First-principles data

According to DFT-r2SCAN, orthorhombic titanium oxyfluoride (C222₁, #20) has an electron mass (along c) of 5.5 m_e, an electron mass (along a) of 5.7 m_e and an electron mass (along b) of 17 m_e.
According to r2SCAN+U+rVV10, monoclinic HgMn₅Cl₁₂ (C2/m, #12) has an electron mass (along a) of 1.9 m_e, an electron mass (along b) of 1.9 m_e and an electron mass (normal to the ab plane) of 13 m_e.
According to r2SCAN+rVV10, orthorhombic FrAuS₂ (Cmcm, #63) has an electron mass (along c) of 0.32 m_e, an electron mass (along b) of 2.5 m_e and an electron mass (along a) of 2.7 m_e.
At the r2SCAN+rVV10 level, monoclinic C₁₇H₁₉Co (P2₁, #4) shows an electron mass (along b) of 5.0 m_e and an electron mass (along c) of 16 m_e.
According to r2SCAN+rVV10, monoclinic ThI₂Br₂ (C2/m, #12) has an electron mass (at 10° from c) of 2.9 m_e, an electron mass (along b) of 5.0 m_e and an electron mass (at 10° from the normal to the bc plane) of 14 m_e.
At the r2SCAN+rVV10 level, orthorhombic Cs₂CoRhS₄ (Fddd, #70) shows an electron mass (along a) of 4.6 m_e, an electron mass (along c) of 7.6 m_e and an electron mass (along b) of 7.8 m_e.
At the DFT-r2SCAN level, triclinic PbBi₆O₄(PO₄)₄ (P-1, #2) shows an electron mass (at 15° from the normal to the ab plane) of 0.68 m_e, an electron mass (at 26° from the normal to the bc plane) of 1.6 m_e and an electron mass (at 10° from b) of 4.7 m_e.
At the r2SCAN+rVV10 level, triclinic C₂₈H₂₀Cl₆FeN₄ (P-1, #2) shows an electron mass (at 5° from [011]) of 1.2 m_e, an electron mass (at 28° from [11−1]) of 20 m_e and an electron mass (at 24° from a) of 40 m_e.
At the DFT-r2SCAN level, triclinic Na₂SnGe₂O₆(OH)₂ (P-1, #2) shows an electron mass (at 13° from b) of 0.38 m_e, an electron mass (at 14° from the normal to the bc plane) of 0.42 m_e and an electron mass (at 6° from c) of 0.48 m_e.
At the DFT-r2SCAN level, orthorhombic La₂SnS₅ (Pbam, #55) shows an electron mass (along a) of 0.21 m_e, an electron mass (along c) of 0.21 m_e and an electron mass (along b) of 0.22 m_e.
At the r2SCAN+rVV10 level, rhombohedral La₃BiTe₃ (R-3, #148) shows an electron mass (in the ab plane) of 0.61 m_e and an electron mass (along c) of 0.44 m_e.
At the r2SCAN+rVV10 level, rhombohedral Tl₄YNp₃S₈ (R-3m, #166) shows an electron mass (in the ab plane) of 0.75 m_e and an electron mass (along c) of 35 m_e.